DFT results

bcc Mo(110) / 7 atomic planes of Ta-terminated rock-salt TaN(111) / fcc Cu(111) junction, stack listed bottom to top, 10:9:12 surface unit cells, maximum strain 3.8%, twist between close-packed rows of successive crystals 0° then 29°; DFT-r2SCAN (remark: an idealized interface; a lower structure may exist); net Bader charge of the lower Mo normalized to interface area: -1.9 e/nm²; σ_Bader(TaN): 6.0 e/nm²; areal Bader charge density of the top Cu: -4.1 e/nm²
aqueous reaction of HF with Si(OH)2F–NHSiH3 (a molecular model of silicon nitride) to cleave the Si–N linkage, associative attack at 1 molar etchant, with 3 more water molecules included explicitly; DLPNO-CCSD(T)/CBS//B3LYP-D4 plus ωB97M-V/SMD solvation (remark: this method missed its lab check); ΔG of the product complex vs. separated reactants (25 °C): -36.7 kJ mol⁻¹
substitutional Cl on the N site in the TiN(111)/orthorhombic Hf0.5Zr0.5O2/TiN(111) stack with 5.6 extra O atoms per nm², 0.9 angstrom beneath interface no. 1 within the electrode, bonding partners 6 Ti, 6.3×10¹³ per square centimetre; LAK (remark: one site in one model; not checked against measurements); formation energy with the electron reservoir at the electrode Fermi level and Cl2 and N2 molecules as the atomic reservoirs: 4.92 eV
Mo(110) slab with a p(2×1) array of O adatoms in threefold-coordinated hollows (½ monolayer), Ru atom (bonded to 7 C) of intact adsorbed tricarbonyl(2,3-dimethylbutadiene)ruthenium, areal coverage of 0.89 per square nanometer; PBEsol ΔSCF on r²SCAN+rVV10 geometries (remark: not checked against measurements; at best metastable, as a reacted form is lower; less sure for a transition metal in a compound); core-level Ru 3d5/2 binding-energy shift (relative to Ru bonded to 7 C in gaseous Ru(dmbd)(CO)3, after adding the adsorbate-free surface's work function): -1.49 eV
GaN (000-1) surface, 2×2, Ga adatoms, otherwise adsorbate-free, reaction GeH4(g) → GeH3* + H* (dissociative adsorption; GeH3 goes to the Ga adatom and H to the N rest atom) at an adatom and the nearest rest atom (bare Ga and bare N), slab model with a 1.05 nm² lateral cell; r²SCAN+rVV10; zero-point vibrational energy (ZPVE) correction to the adsorption energy of the reactant before it reacts: 0.02 eV; change in zero-point energy from the separated reactants to the product: 0.14 eV
a shorted capacitor of wurtzite GaN (0001) between N-ended ZrN(111) electrodes, 8 cation planes thick, rock-salt ZrN strained to fit the film, abrupt single-domain model; RPBE on r²SCAN+rVV10 geometries (remark: the same calculation in r2SCAN+rVV10 missed its lab check; carriers spilled into the film in r2SCAN+rVV10, so barriers and fields reflect a pinned band edge, not the interface; includes any change in the interface's bonding); electron barrier with polarization pointing away from the electrode minus that with it pointing toward the electrode: -1.11 eV
amorphous Ta2O5 with 4.7×10¹⁴ OH/cm², full inhibitor layer of ethanol (bound by EtOH + OH* → C2H5O* + H2O), surface cell area 1.27 nm², 4.7 molecules nm⁻²; HSE06-D3(BJ)//r²SCAN+rVV10 (remark: r2SCAN+rVV10 missed its lab check on layers' densities and losses; one patch of a glass that a learned potential made; the slab has a lower form); mean ΔE_r per molecule: -0.27 eV; reaction energy for reinstating the most weakly bound molecule in the layer: 0.12 eV
rutile TiO2 with 2 Ti replaced by Al and 1 oxygen vacancy in a supercell of 8 formula units, lowest-energy config. found, (100) film, ε_biaxial = +2%, SG P1, ideal rutile a, b, c axes; DFT-PBEsol (remark: the same calculation in PBEsol on the r2SCAN+rVV10 structure missed its lab check); ion-clamped dielectric constant in the a direction: 5.39; ε_∞ along b: 5.61; clamped-ion dielectric constant in the c direction: 6.44
gaseous RuBr(CO)4⁻, singlet, anion of: bromotetracarbonylruthenium; ωB97X-D3(BJ); Ru–Br distance: 2.595 angstrom; shortest Ru–C bond length (central atom to ligand): 1.849 angstrom; maximum Ru–C distance (central atom to ligand): 1.933 angstrom; min ∠Br-Ru-C: 87 degrees; largest bromine–ruthenium–carbon bond angle: 180 degrees; smallest C–Ru–C bond angle: 93 degrees
Pd2Si (space group P-62m), 0.2 at.% excess Pd; r²SCAN + transition-state theory with r²SCAN vibrations (remark: this method missed its lab check on diffusion in compounds; a lower path may exist; may not be converged with the cell's size; the crystal distorts easily, so it may depend on the cell); in-plane (basal) diffusion activation energy Q of Si at 300 °C (net atomic transport, not tracer): 2.20 eV; activation volume of the non-tracer, net-transport diffusivity of Si within the ab plane: 0.80 atomic volumes
product complex of the gas-phase reaction Si(CH3)3(NHSi(CH3)3) + SiF(OH)(OSiH3)2 → Si(CH3)3(OSiF(OSiH3)2) + Si(CH3)3(NH2), singlet; second reactant: a molecular model of a silanol beside a fluoride; surface modeled: silica; ωB97X-D3(BJ); entropy relative to the separated reactants at 298 K and 1 bar: -209.6 J/(mol K); Hirshfeld group charge Q of the atoms originating from the first reactant: 0.17 e
manganese–oxygen vacancy pair (Mn on the Ti site) located at the 180° (100) domain boundary in tetragonal PbTiO3, with a and b clamped to SrTiO3, charge 0, defect at (0.5, 0.5, 0.5) and (0.5, 0, 0.5) of the non-polar parent's cell, one defect per 65 Å² of wall; r²SCAN+rVV10 (remark: not checked against measurements); defect–domain-wall binding energy (positive = attractive): 0.459 eV; absolute value of the defect energy difference between the two domains: 0.000 eV
entrance-channel complex of the gas-phase TaI5 + Al(C2H5)3 → Ta(C2H5)I4 + Al(C2H5)2I exchange reaction, spin singlet; ωB97X-D3(BJ); d(Ta–I) for the bond broken by the reaction: 2.76 angstrom; Mayer bond order (MBO) of the Ta–I bond cleaved during the reaction: 0.95; d(Al–C) for the bond broken by the reaction: 2.00 angstrom; Mayer bond order (MBO) of the Al–C bond cleaved during the reaction: 0.86; Ta-C bond distance (bond that forms during the reaction): 2.77 angstrom; MBO of the Ta–C bond that forms in the reaction: 0.31
Li2PdGa (space group F-43m), (111) top surface, current along [10-1], single crystal with fully diffuse surfaces; r²SCAN + a Boltzmann size-effect model (remark: not checked against measurements; its bulk resistivity comes from a calculation that missed its lab check); film resistivity ρ at t = 5 nm, T = 295 K: 16.5 uOhm cm; film resistivity ρ at t = 10 nm, T = 295 K: 12.5 uOhm cm; film resistivity ρ at t = 20 nm, T = 295 K: 10.5 uOhm cm
gas-phase protolysis Ir(EtCp)(chd) + HCOOH → Ir(HCOO)(chd) + EtCpH, EtCpH: 1-ethylcyclopentadiene, chd: 1,3-cyclohexadiene; ωB97X-D3(BJ); length of the reacting Ir–C bond in the first reactant: 2.19 angstrom; MBO of the reacting Ir–C bond in reactant 1: 2.12; Ir partial charge in the first reactant (Hirshfeld scheme): 0.15 e; H–O bond length (reacting bond, second reactant): 0.97 angstrom; H–O Mayer bond order in the second reactant (reacting bond): 0.95
monolayer NbOBr2 in the NbOI2 structure, at -2% strain along the metal-oxygen chain axis with the other axis held, relaxed from a polar start; DFT-PBEsol (remark: not checked against measurements; it has no polar well); VBM energy with the top-side vacuum level set to zero: -5.675 eV; energy of the conduction band bottom with the top-side vacuum level set to zero: -4.959 eV
bare Ru(0001), N atom (bonded to 3 H, and to Ru of the surface) of intact adsorbed NH3, coverage 0.99 per nm²; r²SCAN ΔSCF on r²SCAN+rVV10 geometries (remark: not checked against measurements); N 1s binding energy shift relative to N bonded to 3 H in gas-phase NH3, with the work function of the adsorbate-free surface added: -0.54 eV; initial-state component of the N 1s XPS chemical shift with respect to N coordinated by 3 H in gaseous NH3, after addition of the adsorbate-free substrate's work function: 3.04 eV; relaxation contribution to the N 1s chemical shift relative to N bonded to 3 H in the free NH3 molecule, after addition of the adsorbate-free substrate's work function: -3.58 eV
Ta-terminated rock-salt TaN(111) barrier layer of 7 atomic planes between fcc Ir(111) leads, bottom-to-top order, 4:3:4 commensurate interface supercell (surface cells per layer), max. strain 0.7%, layer-to-layer twist of close-packed rows 30°, then 30°, top electrode twinned with respect to the bottom one; r²SCAN + Landauer transport (remark: this method missed its lab check on sharp joins of pure metals; an idealized interface); resistance-area product: 1.25 fΩ m²; mean electron reflection probability: 70.2 %; areal Landauer conductance: 0.5602 ×10¹⁵ S/m²
CH2CCHC adsorbed on CoSi(100) exposing both Co and Si atoms; rev-vdW-DF2 (remark: this method missed its lab check); formation energy relative to CH4(g) and H2(g): 4.82 eV
Ti2N (space group P42/mnm), Sn on N's site; PBEsol on r²SCAN geometries (remark: not checked against measurements); Sn impurity formation energy, referenced to bulk Sn and N2: 9.73 eV
InGaZnO4 in the amorphous state, In atom (bonded to 5 O; 4.00 Å from the defect) at an O vacancy holding two H (charge 0; as two H on metals; the missing O was bonded to 1 In and 2 Ga; nearest metals Ga at 2.0 Å, Ga at 2.0 Å, In at 2.4 Å, Zn at 2.9 Å and Zn at 3.0 Å); LAK on r²SCAN geometries (remark: such values missed their lab check, which had only other elements; a learned potential made the glass; the sign means little, as η is near 1); ¹¹⁵In C_Q: -179 MHz
perovskite SrTiO3 with 1 Hf for Ti in 4 formula units, (111) film at -2% biaxial strain, space group P1; r²SCAN+rVV10 (remark: not checked against measurements; for one orientation of the dopants); VBM O fraction: 0.97; normalized projection of the CBM onto Ti atoms: 0.95
diamond cubic elemental silicon (space group #227), Y_{i}, charge +1, spin 1, about C3v symmetry, nucleus: Si with 4 Si at 2.33 to 2.50 Å and 1 Y at 2.87 Å, 2.87 Å from the atom with the most spin, mean of 3 alike; PBEsol on HSE06 geometries (remark: the ground state is unsure; the isotropic part lacks core polarization); A_iso(²⁹Si): -1.70 MHz; anisotropic ²⁹Si hyperfine constant b (A∥ = a + 2b): -3.90 MHz
cleavage of the Si–O bond by aqueous OH⁻ in the Si(OH)3-OSiH3 cluster model of SiO2, associative attack at 1 molar etchant, with 3 more water molecules included explicitly; r²SCAN-D4/SMD//B3LYP-D4 (remark: this method missed its lab check; the change with temperature is unreliable); base-10 logarithm of the per-bond Eyring rate in s⁻¹ at 80 °C and an etchant concentration of 1 mol L⁻¹: 4.1